Calculated properties

When an In atom (neighbours O at 2.13, 2.13, 2.17, 2.19, 2.24 and 2.25 Å; nearest metal Ga at 3.10 Å; 5.23 Å from the defect) at an O vacancy (charge +1; the missing O was bonded to 1 In, 1 Ga and 1 Zn; nearest metals In at 2.3 Å, Zn at 2.3 Å, Ga at 2.6 Å, Zn at 3.2 Å and Zn at 3.4 Å) in amorphous InGaZnO4 of low density (5.53 g/cm³) is calculated with LAK on r2SCAN geometries (remark: a learned potential made the glass; it may ionize in a larger cell), the s-channel spin population in the atom's projector augmented-wave sphere is 0.003 electrons, the p-electron spin moment of the atom within its PAW sphere is 0.000 electrons and the on-site d spin population (PAW sphere) is 0.000 electrons.
We ran r2SCAN ΔSCF on Ge on Si's site next to Se on Si's site in diamond cubic Si in Fd-3m (charge 0, atom: Se with 3 Si at 2.49 to 2.53 Å and 1 Ge at 2.68 Å, part of the defect) (remark: such values missed their lab check, which had only other elements; one k-point can split like atoms by about 0.3 eV) and found that its initial-state contribution to the Se 3d core-level shift relative to substitutional Se on the Si site in charge state 0 is -0.08 eV.
When the (012) twin interface in monoclinic HfO2 is calculated with DFT-r2SCAN (remark: from thin grains and few k-points, so it can be tenths of an eV off; a lower structure may exist; may depend on the cell's size; the boundary is a wide layer), the highest occupied level relative to the bulk VBM is -0.12 eV and the lowest unoccupied level measured from the bulk CBM is -0.08 eV.
We ran DFT-r2SCAN on an O atom (neighbours Ga at 1.84 Å (which has 4 O), Zn at 2.05 Å (4 O), Ga at 2.06 Å (5 O), Ga at 2.29 Å (5 O); 2.44 Å from the defect) at interstitial H (charge 0; as H on metal; nearest metals Zn at 1.8 Å, Ga at 2.6 Å, Ga at 2.7 Å, Ga at 2.8 Å and Ga at 2.9 Å) in amorphous Ga-Zn-O with Ga:Zn = 1:1 (remark: a learned potential made the glass; this form is never the stable one in HSE06) and found that its ¹⁷O isotropic hfcc is -36.9 MHz, its smallest-magnitude principal value of the ¹⁷O hyperfine tensor is -16.4 MHz, its principal ¹⁷O HFCC (middle in magnitude) is -16.5 MHz and its principal value of A(¹⁷O) with the largest magnitude is -77.8 MHz.